Calculated properties

Si: silicon with 1 B added and 2 Si removed, structure cc52f0; PBEsol; energy from the start -2.80 eV
HfO2: monoclinic HfO2 with 2 Ti and 2 H added, and 2 Hf removed, structure fd8f3c; PBEsol; energy from the start -1.27 eV